formula & symmetry & system & functional & remark & specific surface energy [J/m^2] \\
\hline
PuPt2Si2 & P4/nmm & (100) surface, 6.3 Å film & SOGGA & not the ground state; doubtful: it includes the strain energy of another functional's geometry & 1.72 \\